According to LDA, LiYS2 (space group R-3m) (on the lattice of LiYSe2) has a hole mass (harmonic mean over directions) of 0.855 m_e.
At the PBE level, MgZn2Te3 (space group I-4m2) shows an energy of formation of -0.59 eV/atom.
According to MACE-MPA-0 (machine-learned potential), ZrTaCN (space group P4/mmm) has an energy of formation of -1.04 eV/atom.
According to r²SCAN, CaNiF3 (space group Pm-3m) has a density of states within about 0.2 eV of the Fermi level of 0.511 states/eV per atom, a spin polarisation near the Fermi level of -69.82 % and a largest spin moment on one atom of 1.244 μB.
At the GW (G₀W₀@PBEsol) level, cubic BaF2 (space group Fm-3m) (at 8 GPa) shows a calculated smallest direct gap of 10.36 eV. Experiment gives BaF2 (fluorite, Fm-3m) at ambient pressure a smallest direct gap of 11.0 eV (single crystal, Γ15-Γ1 interband transition, above exciton peak, reflection spectra).
According to PBEsol, Ruddlesden-Popper Ba2SnO4 (ε = +1.6% along [001], all other strain components zero) has a mean electron mass of 0.38 m_e.
At the MS2 level, CsCl-type TaMo shows a density of states within about 0.2 eV of the Fermi level of 0.587 states/eV per atom.
At the PBEsol level, Au2AgSn (space group P-6m2) shows a lowest optical phonon at the zone centre (negative if imaginary) of 78.01 cm⁻¹.
At the PBEsol level, Ca2Bi (space group I4/mmm) (remark: without LO-TO splitting) shows a top optical phonon of 217 cm-1.
According to PBEsol, ZrTiC2 (space group P4/mmm) has a longitudinal speed of sound in a polycrystal of 8.945 km/s, a transverse speed of sound in a polycrystal of 5.411 km/s and an elastic Debye temperature of 790.4 K.
According to GW (G₀W₀@PBE), AlBAs2 (space group P3m1) has a calculated band gap of 0.78 eV.
At the PET-OMAD-S (machine-learned potential) level, Ta3Si (space group Pm-3n) (constrained to the V3Si lattice) (remark: without LO-TO splitting) shows a top optical phonon of 460 cm-1.